DFT results

| Formula | Case | Method | Remark | Shortest B-Si distance from the solute [Å] | Shortest B-Ti distance from the solute [Å] | Bader charge of the B solute [e] | Voronoi volume of the B solute [Å³] |
|---|---|---|---|---|---|---|---|
| interstitial B at the metastable form of the coincidence interface of C54 TiSi2(001) with N-terminated TiN(111) | most favourable site, one solute atom every 1.38 nm², surface cells coinciding 7:19, rotation angle 4.2°, TiN strained -3.1%/-3.6%, a-shortest, c-longest axis setting | r2SCAN meta-GGA | an idealized interface, with no sites tried inside the TiN; the clean interface may be only metastable | 1.93 | 2.48 | -2.25 | 10.7 |